SrZrN2 in R-3m was studied in DFT (LDA), where its lowest zone-center optical phonon frequency (negative if imaginary) equals 112.4 cm-1. Within MACE-MPA-0 (machine-learned potential), orthorhombic Al1 Ga1 La1 Zn2 in No. 44 is found to have a lowest zone-center optical phonon frequency (negative if imaginary) of 67.11 cm-1. hexagonal Al1 Co1 Mg2 in No. 194 was studied in SevenNet-l3i5 (machine-learned potential), where its lowest zone-center optical phonon frequency (negative if imaginary) equals 96.87 cm-1. Within r²SCAN+D3(BJ), monoclinic C$_{22}$F$_{14}$ (tetradecafluoropentacene) in No. 12 (pressurized to 2 GPa) is found to have a lowest zone-center optical phonon frequency (negative if imaginary) of 32.65 cm-1. Ba2WGaO6 in Fm-3m was studied in PET-MAD-S 1.6 (machine-learned potential), where its lowest zone-center optical phonon frequency (negative if imaginary) equals 145.3 cm-1. Within PET-MAD-S 1.6 (machine-learned potential), tetragonal As2 B1 Ga1 Si4 in No. 82 is found to have a lowest zone-center optical phonon frequency (negative if imaginary) of 134.3 cm-1. orthorhombic Ag9 Cu1 in No. 47 was studied in GFN1-xTB (tight binding), where its lowest zone-center optical phonon frequency (negative if imaginary) equals 24.67 cm-1. Within SevenNet-l3i5 (machine-learned potential), tetragonal ordered CeCoSn$_{0.5}$Ge$_{0.5}$H in No. 99 is found to have a lowest zone-center optical phonon frequency (negative if imaginary) of 63.61 cm-1. Within DFT-PBEsol, orthorhombic ordered MnS$_{0.5}$Te$_{0.5}$ in No. 26 is found to have a lowest zone-center optical phonon frequency (negative if imaginary) of 36.67 cm-1. Ti4TaCrGe4 in P3m1 was studied in PET-OMat-S (machine-learned potential), where its lowest zone-center optical phonon frequency (negative if imaginary) equals -63.70 cm-1. Within DFT-PBEsol, tetragonal Ga4 Ge1 Pb4 S12 in No. 114 is found to have a lowest zone-center optical phonon frequency (negative if imaginary) of 28.42 cm-1. Within MACE-MPA-0 (machine-learned potential), tetragonal Co4 Fe4 Pt1 in No. 139 is found to have a lowest zone-center optical phonon frequency (negative if imaginary) of 105.5 cm-1. tetragonal Cd1 Pb4 Se5 in No. 139 was studied in DFT-r2SCAN, where its lowest zone-center optical phonon frequency (negative if imaginary) equals -50.39 cm-1. trigonal Ni6 Pd1 Sn4 in No. 156 was studied in MACE-MPA-0 (machine-learned potential), where its lowest zone-center optical phonon frequency (negative if imaginary) equals 44.83 cm-1. orthorhombic ordered In$_{0.8}$Al$_{0.2}$P$_{0.6}$As$_{0.4}$ in No. 44 was studied in DFT-PBEsol, where its lowest zone-center optical phonon frequency (negative if imaginary) equals 50.56 cm-1. Within PET-OMAD-S (machine-learned potential), trigonal Al3 As2 In3 Sb4 in No. 156 is found to have a lowest zone-center optical phonon frequency (negative if imaginary) of 26.15 cm-1. Within PET-MAD-S 1.6 (machine-learned potential), Sr4P2ClI in R-3m is found to have a lowest zone-center optical phonon frequency (negative if imaginary) of 39.27 cm-1. hexagonal C1 Ga1 Nb1 Ti1 in No. 187 was studied in PET-OMat-S (machine-learned potential), where its lowest zone-center optical phonon frequency (negative if imaginary) equals 84.76 cm-1. Within MACE-MPA-0 (machine-learned potential), tetragonal Co5 Fe1 Mg2 in No. 139 is found to have a lowest zone-center optical phonon frequency (negative if imaginary) of 106.0 cm-1. Within PET-OMat-S (machine-learned potential), monoclinic Ca2 Cu3 Ge2 P2 Pd1 in No. 5 is found to have a lowest zone-center optical phonon frequency (negative if imaginary) of 64.08 cm-1. orthorhombic Mo1 N2 Ta1 in No. 51 was studied in DFT-HSE06, where its lowest zone-center optical phonon frequency (negative if imaginary) equals 144.6 cm-1. Within DFT-PBEsol, tetragonal Ge1 Mo1 N4 Na2 in No. 82 is found to have a lowest zone-center optical phonon frequency (negative if imaginary) of 127.4 cm-1, a relative permittivity ε$_{r}$ (electronic contribution, averaged over directions) of 5.650 and a long-wavelength index of refraction (isotropic average) of 2.377. trigonal Al1 Cu9 Ir1 Ni1 in No. 156 was studied in PET-OMat-S (machine-learned potential), where its lowest zone-center optical phonon frequency (negative if imaginary) equals 54.15 cm-1. Within EAM (force field), monoclinic Ag1 Al15 Mo3 Ni2 in No. 8 (remark: doubtful: it relaxed to a cell whose proportions differ from the given one's by over 8%) is found to have a lowest zone-center optical phonon frequency (negative if imaginary) of 36.09 cm-1.